First-principles data

Compound & Symmetry & System & Theory & Remark & E$_{f}$ [eV] \\
\hline
Sc$_{3}$AsTe$_{3}$ & #11 & neutral arsenic vacancy, 28-atom cell, chemical potentials of the pure elements & optB86b-vdW & doubtful: it includes the strain energy of another functional's geometry & 3.7 \\
NbVW$_{2}$ & #216 & neutral niobium-on-tungsten antisite defect (next to 4 V and 4 W), 32-atom cell, chemical potentials of the pure elements & PET-MAD-S 1.6 (machine-learned potential) & - & 0.3 \\
Sn$_{3}$PtS$_{4}$Se$_{4}$ & #156 & neutral tin-on-selenium antisite defect (site 4 of 4), 48-atom cell, chemical potentials of the pure elements & rVV10 & - & 0.4 \\
Sc$_{3}$Ni$_{4}$Ge$_{4}$ & #71 & neutral nickel-on-germanium antisite defect (9-fold site), 33-atom cell, chemical potentials of the pure elements & PET-OMat-S (machine-learned potential) & - & 1.5 \\
AuCu$_{14}$Al & #38 & neutral copper vacancy (site 2 of 7), 48-atom cell, chemical potentials of the pure elements & PBEsol & - & 1.4 \\
Ca2AuZn4Si3 & P-4m2 & neutral Si vacancy (8-fold site), 30-atom cell, from the pure elements & PBEsol & - & 1.4 \\
TiPdZnAl & F-43m & neutral Ti-on-Pd antisite, 32-atom cell, from the pure elements & HSE06 & doubtful: it includes the strain energy of another functional's geometry & 1.3 \\
Ta$_{2}$TiSi$_{3}$C$_{6}$ & #156 & neutral titanium-on-tantalum antisite defect (site 1 of 2), 36-atom cell, chemical potentials of the pure elements & r²SCAN+D3(BJ) & - & -0.7 \\
HfTi7C2N2 & Pmm2 & neutral N-on-C antisite (site 1 of 2), 36-atom cell, from the pure elements & HSE06 & doubtful: it includes the strain energy of another functional's geometry & -1.9 \\
In$_{2}$GaP$_{3}$ & #146 & neutral phosphorus vacancy (site 1 of 4), 24-atom cell, chemical potentials of the pure elements & SevenNet-0 (machine-learned potential) & - & 1.3 \\
CsTiO6I & P312 & neutral Cs interstitial, 27-atom cell, from the pure elements & r²SCAN+D3(BJ) & - & -1.4 \\
TaCuGe$_{2}$ & #129 & neutral germanium-on-copper antisite defect, 32-atom cell, chemical potentials of the pure elements & SG4 & doubtful: it includes the strain energy of another functional's geometry & 2.0 \\
W2VReS8 & Pmm2 & neutral W vacancy defect (site 2 of 2), 24-atom supercell, referenced to the pure elements & LDA & doubtful: it includes the strain energy of another functional's geometry & 6.7 \\
Pt2Cu3 & P42/m & neutral Cu vacancy (next to 6 Cu and 6 Pt), 40-atom cell, Cu-rich & optB88-vdW & doubtful: it includes the strain energy of another functional's geometry & 1.5 \\
Ti8C2N3 & C2/m & neutral Ti vacancy (next to 1 C and 3 N), 26-atom cell, from the pure elements & LDA & doubtful: it includes the strain energy of another functional's geometry & 4.7 \\
LiNbIrAl & #216 & neutral iridium-on-aluminum antisite defect, 32-atom cell, chemical potentials of the pure elements & r2SCAN & - & 3.5 \\